PBEsol ΔSCF on r2SCAN+rVV10 geometries predicts that an S atom (bonded to 2 H, and to Al of the surface; donating 2 H bonds to F) of intact adsorbed H2S on F/AlN(0001) at θ = 0.75 F per surface Al (areal coverage of 1.00 per square nanometer) (remark: its lab check passed, but had no case like this; the slab has an unscreened polarization field; the slab's own field lowers the top's lines by roughly 0.55 eV against the substrate's; a bond of the surface opens) has a BE(S 2p3/2) relative to E$_{vac}$ of the surface prior to adsorption (single-line experimental calibration) of 170.06 eV. binary-encounter-Bethe (BEB) theory on G0W0 levels//ωB97X-D3(BJ) predicts that gaseous InMe2(OSiMe3) (name: dimethyl(trimethylsiloxo)indium) (remark: not checked against measurements) has an electron energy at the ionization cross section maximum of 73 eV.